r²SCAN run on amorphous phase of In-Ga-Zn-O with 1:3:6 cation stoichiometry, O atom (bonded to 1 In and 2 Zn; 2.85 Å from the defect) at interstitial H (charge -1; as H on metal; nearest metals Zn at 1.7 Å, In at 1.8 Å, In at 2.7 Å, Zn at 3.3 Å and In at 3.4 Å) (remark: not checked against measurements; a learned potential made the glass; usually not the lowest form at this charge; without the cell's charged background, about 0.2 eV higher per unit of positive charge; with the core hole its sign may differ) finished: O 1s XPS binding energy shift (initial-state approximation) referenced to the mean of all O sites in the defect-free film = -0.55 eV, initial-state chemical shift of the O 1s XPS binding energy from the same atom's defect-free value = 0.06 eV
ωB97M-V/SMD//B3LYP-D4 run on aqueous reaction Si(NH2)3-NHSiH3 + HF + H3PO4 (Si–N cleavage, silicon nitride cluster model), 3 further explicit waters, etchant at 1 mol/L, its parts already together, an alternative to the lowest path found, associative path (remark: this method missed its lab check; the vibrations don't confirm a saddle; ωB97M-V's Si-N barriers are far below those from measured etch rates) finished: effective activation Gibbs energy at 25 °C (maximum rise above the lowest preceding minimum, reactants included) = 103.0 kJ/mol
HSE06 on r²SCAN geometries run on InGaZnO4 quenched into the amorphous state at 3 K ps⁻¹, Zn atom (bonded to 4 O; 3.89 Å from the defect) at an O vacancy (charge 0; the missing O was bonded to 1 In and 2 Ga; nearest metals Ga at 1.5 Å, Ga at 1.7 Å, In at 2.4 Å, In at 3.2 Å and Ga at 3.6 Å) (remark: such values missed their lab check; a learned potential made the glass) finished: ⁶⁷Zn quadrupole coupling C_Q (eQV_zz/h) = 22.6 MHz
HSE06 run on oxygen vacancy (V_O) close to the interface between amorphous SiO2 and amorphous InGaZnO4 (model 2), 0.5 Å into the amorphous SiO2 from interface 2 (remark: one site in one model; includes a wider rearrangement of the stack; this method missed its lab check) finished: E(+2/0) − EV, with EV of amorphous InGaZnO4 = 2.60 eV
r²SCAN-D4//ωB97X-D3(BJ) run on gas-phase dissociative electron attachment e⁻ + Ru(EtCp)Me → RuMe⁻ + EtCp (remark: not checked against measurements) finished: thermochemical onset at 0 K = 3.02 eV
PBEsol ΔSCF on r²SCAN+rVV10 geometries run on pristine (010) facet of Pnma NiSi (smallest lattice constant b), O atom (bonded to N, and to Si of the surface) of intact adsorbed N2O, coverage 0.89 per nm² (remark: not checked against measurements; the thin slab distorts; the surface is metastable, as it has a lower form; at best metastable, as a reacted form is lower; a bond of the surface opens) finished: O 1s BE shift (after adding the work function of the surface without adsorbates, reference: O attached to N in N2O vapor) = -5.85 eV
TASK run on Au3Cd (Pm-3m, No. 221) (remark: not checked against measurements) finished: total Fermi surface area, summed over both spins = 35.3 Å⁻², ⟨vF⟩ = 15.0 ×10⁵ m/s, N(EF) = 0.264 states/(eV atom)
PBEsol (partly with r²SCAN force constants) + T-matrix run on aluminium nitride (AlN), Ge on the Al site, charge -1 (remark: not checked against measurements; the defect's scattering is probably a little low; a weak resonance can come from the cell's size) finished: resonance frequency for phonon scattering = 2.5 THz